Within DFT (r2SCAN), CuSnAs (space group P63mc, no. 186) is found to have a density of states within about 0.2 eV of the Fermi level of 0.340 states/eV per atom. Within r2SCAN+SOC, NbMo4Si (space group Amm2) (+2% uniaxial strain along [001], other dimensions held) is found to have a density of states within about 0.2 eV of the Fermi level of 0.795 states/eV per atom, an energy relative to the unstrained cell of 6.624 meV/atom and a uniaxial stress, positive in tension of 6.787 GPa. Within rMS-RPBEl, C49 titanium disilicide (space group Cmcm, no. 63) (+4.5% strain along the [001] axis, no transverse cell relaxation) is found to have a density of states within about 0.2 eV of the Fermi level of 0.277 states/eV per atom, an energy relative to the unstrained cell of 26.09 meV/atom and a uniaxial stress, positive in tension of 12.47 GPa. Within DFT (LDA), Sc2Cu3Ga (space group R-3m, no. 166) is found to have a density of states within about 0.2 eV of the Fermi level of 0.725 states/eV per atom. Cu8Co (space group I4/mmm) was studied in DFT-PBEsol, where its density of states within about 0.2 eV of the Fermi level equals 0.713 states/eV per atom, its spin polarisation near the Fermi level equals -56.62 %, its shear modulus (Hill average) equals 63.16 GPa, its Young's modulus (Hill average) equals 168.9 GPa, its elastic constant C11 equals 282.2 GPa and its elastic constant C12 equals 84.37 GPa. Within hybrid DFT (HSE06), Ta6MoW3 (space group Amm2, no. 38) is found to have a density of states within about 0.2 eV of the Fermi level of 0.699 states/eV per atom. ZrNiAs (space group P63/mmc, no. 194) was studied in DFT-PBEsol, where its density of states within about 0.2 eV of the Fermi level equals 0.652 states/eV per atom, its shear modulus (Hill average) equals 80.36 GPa, its Young's modulus (Hill average) equals 207.7 GPa, its elastic constant C11 equals 310.9 GPa, its elastic constant C12 equals 163.9 GPa and its elastic constant C13 equals 99.78 GPa. Within PBEsol+SOC, TiAlH6 (space group R-3, no. 148) is found to have a density of states within about 0.2 eV of the Fermi level of 0.301 states/eV per atom. Fe7Al2 (space group P-3m1, no. 164) (ε_biax = +3.6% in the (0001) plane) was studied in hybrid DFT (HSE06), where its density of states within about 0.2 eV of the Fermi level equals 0.368 states/eV per atom, its spin polarisation near the Fermi level equals -36.28 %, its largest spin moment on one atom equals 3.129 μB, its energy relative to the unstrained cell equals 33.25 meV/atom and its mean in-plane stress, positive in tension equals 10.88 GPa. TaMo2 (space group P4/nmm) was studied in DFT (LDA), where its density of states within about 0.2 eV of the Fermi level equals 0.456 states/eV per atom. Within N12, SrPdGe3 (space group I4mm, no. 107) is found to have a density of states within about 0.2 eV of the Fermi level of 0.360 states/eV per atom. Within r2SCAN+D3(BJ), Ca3ZnAl3Ga2 (space group P-62m, no. 189) (fixed Ca3ZnAl3Sn2 cell) is found to have a density of states within about 0.2 eV of the Fermi level of 0.445 states/eV per atom. Within BLYP, Hf4Pd (space group I4/mmm, no. 139) (fixed Ti4Pd cell) is found to have a density of states within about 0.2 eV of the Fermi level of 0.785 states/eV per atom. Y2AgGa (space group Amm2, no. 38) was studied in DFT (r2SCAN), where its density of states within about 0.2 eV of the Fermi level equals 0.729 states/eV per atom, its mean Fermi velocity equals 3.314 10⁵ m/s, its Drude plasma energy (mean over directions) equals 3.210 eV and its resistivity times mean free path, ρλ (mean over directions) equals 18.39 10⁻¹⁶ Ω m². Heusler TiRu2Sn (space group Fm-3m, no. 225) was studied in DFT (LDA), where its density of states within about 0.2 eV of the Fermi level equals 0.125 states/eV per atom and its mean Fermi velocity equals 2.116 10⁵ m/s. Within r2SCAN+D3(BJ)-ATM, NbWAsP (space group Imm2, no. 44) is found to have a density of states within about 0.2 eV of the Fermi level of 0.394 states/eV per atom and a mean Fermi velocity of 4.909 10⁵ m/s. Within hybrid DFT (HSE06), BaCaMg2 (space group P4/mmm, no. 123) is found to have a density of states within about 0.2 eV of the Fermi level of 0.743 states/eV per atom and a mean Fermi velocity of 4.201 10⁵ m/s. Within hybrid DFT (HSE06), CaCuGeSi2 (space group I4mm, no. 107) (fixed CaPtGeSi2 cell) is found to have a density of states within about 0.2 eV of the Fermi level of 0.177 states/eV per atom. Within LDA (VWN), V2Ni3 (space group I4/mmm, no. 139) is found to have a density of states within about 0.2 eV of the Fermi level of 1.010 states/eV per atom. Within DFT-PBEsol, Ba2Bi3 (space group Immm) (-2% biaxial strain in the (001) plane) is found to have a density of states within about 0.2 eV of the Fermi level of 0.426 states/eV per atom, an energy relative to the unstrained cell of 8.435 meV/atom and a mean in-plane stress, positive in tension of -1.855 GPa. ditungsten nitride (space group R-3m, no. 166) (P = 8 GPa) was studied in r2SCAN+SOC, where its density of states within about 0.2 eV of the Fermi level equals 0.525 states/eV per atom and its mean Fermi velocity equals 3.988 10⁵ m/s. ZrNiCuAl (space group F-43m) was studied in DFT-PBEsol, where its density of states within about 0.2 eV of the Fermi level equals 0.445 states/eV per atom, its mean Fermi velocity equals 3.763 10⁵ m/s, its shear modulus (Hill average) equals 51.71 GPa, its Young's modulus (Hill average) equals 139.6 GPa, its elastic constant C11 equals 206.6 GPa and its elastic constant C12 equals 129.2 GPa. Within DFT-PBEsol, ScIrGa2 (space group Cmcm, no. 63) (uniaxial strain ∥ [010]: +3%) is found to have a density of states within about 0.2 eV of the Fermi level of 0.614 states/eV per atom, an energy relative to the unstrained cell of 5.882 meV/atom and a uniaxial stress, positive in tension of 3.793 GPa. Within rMS-RPBEl, Mg6AgSn (space group P4/mmm, no. 123) (fixed Mg6InSn cell) is found to have a density of states within about 0.2 eV of the Fermi level of 0.376 states/eV per atom. Ag8Al (space group I4/mmm, no. 139) (ε_biax = +1.5% in the (110) plane) was studied in rev-vdW-DF2, where its density of states within about 0.2 eV of the Fermi level equals 0.279 states/eV per atom. Within DFT-PBEsol, Ta2NbCN2 (space group Cm) is found to have a density of states within about 0.2 eV of the Fermi level of 0.448 states/eV per atom, a shear modulus (Hill average) of 214.8 GPa, a Young's modulus (Hill average) of 530.9 GPa, a Drude plasma energy (mean over directions) of 3.927 eV, a resistivity times mean free path, ρλ (mean over directions) of 13.05 10⁻¹⁶ Ω m² and a Poisson's ratio (Hill average) of 0.236. Ti3Au (space group Cmcm, no. 63) was studied in hybrid DFT (HSE06), where its density of states within about 0.2 eV of the Fermi level equals 0.493 states/eV per atom. Pd2AgAu (space group P2/m, no. 10) was studied in DFT (r2SCAN), where its density of states within about 0.2 eV of the Fermi level equals 0.519 states/eV per atom and its mean Fermi velocity equals 5.233 10⁵ m/s. ZrAl2Ga (space group I4/mmm, no. 139) was studied in DFT (r2SCAN), where its density of states within about 0.2 eV of the Fermi level equals 0.287 states/eV per atom and its mean Fermi velocity equals 7.271 10⁵ m/s. Within DFT-PBEsol, VPtGa2 (space group P4/mmm, no. 123) is found to have a density of states within about 0.2 eV of the Fermi level of 0.656 states/eV per atom, a mean Fermi velocity of 3.421 10⁵ m/s, a shear modulus (Hill average) of 49.82 GPa, a Young's modulus (Hill average) of 136.8 GPa, an elastic constant C11 of 317.9 GPa and an elastic constant C12 of 65.69 GPa. RuCoNiAl3 (space group P4mm, no. 99) ((110) biaxial strain, ε∥ = +2%, ε⊥ = 0) was studied in WC, where its density of states within about 0.2 eV of the Fermi level equals 0.410 states/eV per atom. Within DFT-PBEsol, TiMo2AlN4 (space group P3m1, no. 156) is found to have a density of states within about 0.2 eV of the Fermi level of 0.403 states/eV per atom, a shear modulus (Hill average) of 56.07 GPa, a Young's modulus (Hill average) of 156.0 GPa, an elastic constant C11 of 286.1 GPa, an elastic constant C12 of 209.2 GPa and an elastic constant C13 of 185.4 GPa.